crystal  symmetry  functional  remark  result
ordered Zr₀.₅Ti₀.₅S₂  I-4m2  PW91  doubtful  density of states within about 0.2 eV of the Fermi energy 0.081 states/eV per atom
LaBaAlTiO₆  F-43m  SCAN  doubtful  electron band mass 1.65 m0